Simulation summary

CuInSiTe$_4$ [I$\bar{4}$], temperature: 900, bands: hse06, carriers: electrons, doping: 19 by r²SCAN's bands fitted to HSE06's (with spin-orbit coupling) => E$_g$ of the adopted band structure in HSE06 with spin-orbit interaction 1.37 eV
tetragonal germanium(IV) oxide by r²SCAN's bands fitted to HSE06's (with spin-orbit coupling) => E$_g$ of the adopted band structure in HSE06 with spin-orbit interaction 3.74 eV
Li$_3$Zr$_3$TiNi$_4$In$_3$Pb [R3m], temperature: 300, bands: hse06, carriers: electrons, doping: 19 by r²SCAN's bands fitted to HSE06's (with spin-orbit coupling) => E$_g$ of the adopted band structure in HSE06 with spin-orbit interaction 0.62 eV
YAgSe$_2$ [P3m1], temperature: 900, bands: hse06, carriers: holes, doping: 19 by r²SCAN's bands fitted to HSE06's (with spin-orbit coupling) => E$_g$ of the adopted band structure in HSE06 with spin-orbit interaction 2.52 eV
BaThTe3 [Pnma], temperature: 900, bands: hse06, carriers: holes, doping: 19 by r²SCAN's bands fitted to HSE06's (with spin-orbit coupling) => E$_g$ of the adopted band structure in HSE06 with spin-orbit interaction 1.10 eV
Ag2BeGeTe4 [I-4], temperature: 600, bands: hse06, carriers: electrons, doping: 19 by r²SCAN's bands fitted to HSE06's (with spin-orbit coupling) => E$_g$ of the adopted band structure in HSE06 with spin-orbit interaction 0.85 eV
Ca$_3$Sb$_2$ (tricalcium diantimonide) [Pnma], temperature: 900, bands: hse06, carriers: holes, doping: 19 by r²SCAN's bands fitted to HSE06's (with spin-orbit coupling) => E$_g$ of the adopted band structure in HSE06 with spin-orbit interaction 1.11 eV
Be3N2 [R3m], temperature: 300, bands: hse06, carriers: electrons, doping: 19 by r²SCAN's bands fitted to HSE06's (with spin-orbit coupling) => E$_g$ of the adopted band structure in HSE06 with spin-orbit interaction 4.02 eV
KAlSb4 [Pnma], temperature: 600, bands: hse06, carriers: electrons, doping: 19 by r²SCAN's bands fitted to HSE06's (with spin-orbit coupling) => E$_g$ of the adopted band structure in HSE06 with spin-orbit interaction 0.66 eV
In$_6$TeO$_{12}$ [R$\bar{3}$], temperature: 900, bands: hse06, carriers: electrons, doping: 19 by r²SCAN's bands fitted to HSE06's (with spin-orbit coupling) => E$_g$ of the adopted band structure in HSE06 with spin-orbit interaction 2.87 eV
cubic trilithium bismuthide, temperature: 300, bands: hse06, carriers: electrons, doping: 19 by r²SCAN's bands fitted to HSE06's (with spin-orbit coupling) => E$_g$ of the adopted band structure in HSE06 with spin-orbit interaction 0.20 eV
CdIn$_6$As$_4$Se$_4$ [F$\bar{4}$3m], temperature: 600, bands: hse06, carriers: holes, doping: 19 by r²SCAN's bands fitted to HSE06's (with spin-orbit coupling) => E$_g$ of the adopted band structure in HSE06 with spin-orbit interaction 0.62 eV
LiBa$_6$ScTe$_4$S$_6$ [P$\bar{3}$], temperature: 600, bands: hse06, carriers: electrons, doping: 19 by r²SCAN's bands fitted to HSE06's (with spin-orbit coupling) => E$_g$ of the adopted band structure in HSE06 with spin-orbit interaction 0.63 eV
GaAlO$_3$ [R$\bar{3}$], temperature: 300, bands: hse06, carriers: electrons, doping: 19 by r²SCAN's bands fitted to HSE06's (with spin-orbit coupling) => E$_g$ of the adopted band structure in HSE06 with spin-orbit interaction 6.04 eV
V$_2$O$_5$ (divanadium pentoxide) [C2/m] by r²SCAN's bands fitted to HSE06's (with spin-orbit coupling) => E$_g$ of the adopted band structure in HSE06 with spin-orbit interaction 3.14 eV
LiMgSb [P4/nmm], temperature: 900, bands: hse06, carriers: holes, doping: 19 by r²SCAN's bands fitted to HSE06's (with spin-orbit coupling) => E$_g$ of the adopted band structure in HSE06 with spin-orbit interaction 1.08 eV